crystal  case  method  remark  harmonic wavenumber [cm-1]
amorphous SiO2 surface model (OH coverage = 4.1 nm⁻²)  band of the bend of OH bonded to Si (mixed with the Si-O stretch of OH bonded to Si; the 2nd highest in wavenumber of 3 such; one mode per cell) at the reacting site before the step (O)2Hf(NEtMe)2* + H2O → (O)2Hf(NEtMe)(OH)* + HNEtMe (earlier: Hf(NEtMe)4 binds at O-H and loses NEtMe as HNEtMe, then the grafted group loses NEtMe as HNEtMe to another O-H), 1.5 nm² per periodic cell  rev-vdW-DF2  such values missed their lab check in r2SCAN+rVV10; one small patch, and a learned potential made the glass  897